Calculated properties

PBE0-D3(BJ)//ωB97X-D3(BJ) predicts that the pre-reactive complex for the protonolysis reaction InF3 + HCOOH → In(HCOO)F2 + HF in the gas phase (singlet) (remark: not checked against measurements) has an enthalpy at 298 K relative to the separated reactants of -142.2 kJ/mol.
PW6B95-D3(BJ)//ωB97X-D3(BJ) predicts that the product complex of the gas-phase ligand exchange Al(CH3)3 + BH3 → AlH(CH3)2 + BH2CH3 (singlet) (remark: not checked against measurements) has an enthalpy at 298 K relative to the separated reactants of -165.6 kJ/mol.
r2SCAN-D4//ωB97X-D3(BJ) predicts that the reactant complex of the gas-phase insertion MoCl4 + SiCl2 → Mo(SiCl3)Cl3 (triplet) (remark: not checked against measurements) has an enthalpy at 298 K relative to the separated reactants of -35.2 kJ/mol.
r2SCAN-D4//ωB97X-D3(BJ) predicts that the reactant complex for gas-phase oxidative addition of HCl to CuI to give CuHClI (singlet) (remark: not checked against measurements) has an enthalpy at 298 K relative to the separated reactants of -86.7 kJ/mol.
r2SCAN-D4//ωB97X-D3(BJ) gives the complex between the products AlH(CH3)2 and Si(CH3)(NH2)3 of the gas-phase reaction of Al(CH3)3 with SiH(NH2)3 (singlet; second reactant: a molecular model of a hydride on nitride; surface modeled: silicon nitride) (remark: not checked against measurements) an enthalpy at 298 K relative to the separated reactants of -119.4 kJ/mol.
PBE0-D3(BJ)//ωB97X-D3(BJ) predicts that the reactant complex of the gas-phase ligand exchange ScCl3 + SiH3N(CH3)2 → Sc(N(CH3)2)Cl2 + SiH3Cl (singlet) (remark: not checked against measurements) has an enthalpy at 298 K relative to the separated reactants of -151.1 kJ/mol.
PBE0-D3(BJ)//ωB97X-D3(BJ) gives the reactant complex of the gas-phase abstraction MoOF4 + SiCl3 → MoOF3 + SiCl3F (doublet) (remark: not checked against measurements) an enthalpy at 298 K relative to the separated reactants of -17.8 kJ/mol.
r2SCAN-D4//ωB97X-D3(BJ) gives the reactant complex of the gas-phase ligand exchange Ni(tmeda)Cl2 + SiH2Cl2 → NiH(tmeda)Cl + SiHCl3 (triplet; tmeda: tetramethylethylenediamine) (remark: not checked against measurements) an enthalpy at 298 K relative to the separated reactants of -20.1 kJ/mol.
r2SCAN-D4//ωB97X-D3(BJ) predicts that the reactant complex for gas-phase oxidative addition of N2H4 to Co(CO)3 to give Co(NH2)2(CO)3 (doublet) (remark: not checked against measurements) has an enthalpy at 298 K relative to the separated reactants of -96.5 kJ/mol.
ωB97M-V//ωB97X-D3(BJ) gives the reactant complex of the gas-phase reaction Si(CH3)3(N(CH3)2) + B(OH)(OSiH3)2 → Si(CH3)3(OB(OSiH3)2) + HN(CH3)2 (singlet; second reactant: a molecular model of boron's hydroxyl; surface modeled: silica) (remark: not checked against measurements) an enthalpy at 298 K relative to the separated reactants of -41.3 kJ/mol.
r2SCAN-D4//ωB97X-D3(BJ) gives the reactant complex of the gas-phase oxidative addition PtCl2(CO) + CH3OH → PtH(CH3O)Cl2(CO) (singlet) (remark: not checked against measurements) an enthalpy at 298 K relative to the separated reactants of -143.9 kJ/mol.
r2SCAN-D4//ωB97X-D3(BJ) predicts that the prereactive complex in the gas-phase abstraction reaction of ScCl3 with SiH3 forming ScCl2 and SiH3Cl (doublet) (remark: not checked against measurements) has an enthalpy at 298 K relative to the separated reactants of -50.8 kJ/mol.
PBE0-D3(BJ)//ωB97X-D3(BJ) gives the reactant complex of the gas-phase abstraction Ir(EtCp)(chd) + CH3 → Ir(cyclo[C(CH2CH2)CHCHCHCH])(chd) + CH4 (doublet; chd: 1,3-cyclohexadiene) (remark: not checked against measurements) an enthalpy at 298 K relative to the separated reactants of -5.0 kJ/mol.
PBE0-D3(BJ)//ωB97X-D3(BJ) predicts that the association complex formed by NiCl2 and Si2H6 in the gas phase before they exchange ligands to yield NiHCl and SiH3SiH2Cl (triplet) (remark: not checked against measurements) has an enthalpy at 298 K relative to the separated reactants of -41.3 kJ/mol.
ωB97M-V//ωB97X-D3(BJ) predicts that an intermediate in the insertion reaction Ti(CH3)Cl3 + SiH2 → Ti(SiH2Cl)(CH3)Cl2 in the gas phase (singlet, with both the old and the new bonds) (remark: not checked against measurements) has an enthalpy at 298 K relative to the separated reactants of -133.2 kJ/mol.
PW6B95-D3(BJ)//ωB97X-D3(BJ) gives the association complex formed by MoO2Br2 and Zn(C2H5)2 in the gas phase before they exchange ligands to yield MoO2(C2H5)Br and Zn(C2H5)Br (singlet) (remark: not checked against measurements) an enthalpy at 298 K relative to the separated reactants of -27.1 kJ/mol.
r2SCAN-D4//ωB97X-D3(BJ) gives the association complex formed by WOCl4 and SiH(CH3)3 in the gas phase before they exchange ligands to yield WH(O)Cl3 and SiCl(CH3)3 (singlet) (remark: not checked against measurements) an enthalpy at 298 K relative to the separated reactants of -35.0 kJ/mol.
PW6B95-D3(BJ)//ωB97X-D3(BJ) gives the reactant complex of the gas-phase oxidative addition CuCp + NH3 → CuH(NH2)Cp (singlet) (remark: not checked against measurements) an enthalpy at 298 K relative to the separated reactants of -127.9 kJ/mol.
r2SCAN-D4//ωB97X-D3(BJ) predicts that the reactant complex of the gas-phase abstraction Rh(cod)Cp + CH3 → Rh(cyclo[CH2CH2CHCHCH2CHCHCH])Cp + CH4 (doublet; cod: 1,5-cyclooctadiene) (remark: not checked against measurements) has an enthalpy at 298 K relative to the separated reactants of -5.3 kJ/mol.
ωB97M-V//ωB97X-D3(BJ) predicts that the reactant complex of the gas-phase oxidative addition MoCp2 + SiH4 → MoH(SiH3)Cp2 (triplet) (remark: not checked against measurements) has an enthalpy at 298 K relative to the separated reactants of -9.3 kJ/mol.
PBE0-D3(BJ)//ωB97X-D3(BJ) gives the association complex formed by SiH2Cl2 and AlCl3 in the gas phase before they exchange ligands to yield SiHCl3 and AlHCl2 (singlet) (remark: not checked against measurements) an enthalpy at 298 K relative to the separated reactants of -45.9 kJ/mol.
ωB97M-V//ωB97X-D3(BJ) gives an intermediate of the gas-phase protolysis MoO2I2 + N2H4 → MoO2(NH2NH)I + HI (singlet, whose only reacting bonds are the old H-N and the new Mo-N) (remark: not checked against measurements) an enthalpy at 298 K relative to the separated reactants of -5.8 kJ/mol.
ωB97M-V//ωB97X-D3(BJ) predicts that the reactant complex of the gas-phase oxidative addition Mo(CH2CHCH2)Cp(CO) + CH3CH2I → Mo(CH2CHCH2)(C2H5)CpI(CO) (singlet) (remark: not checked against measurements) has an enthalpy at 298 K relative to the separated reactants of -94.0 kJ/mol.
PW6B95-D3(BJ)//ωB97X-D3(BJ) gives the pre-reactive complex for the protonolysis reaction RhCl(PF3)2 + N2H4 → Rh(NH2NH)(PF3)2 + HCl in the gas phase (singlet) (remark: not checked against measurements) an enthalpy at 298 K relative to the separated reactants of -150.3 kJ/mol.